Calculated properties

We ran RPBE//r²SCAN+rVV10 on the reaction O-H* + Mg(EtCp)2 → O-Mg(EtCp)* + EtCpH (first ligand exchange) on α-cristobalite SiO2(101) with 4.9 single silanols per nm² (1.63 nm² cell) (remark: not checked against measurements; a ligand has slipped in that state) and found that its reactant adsorption energy (negative if bound) is 0.61 eV.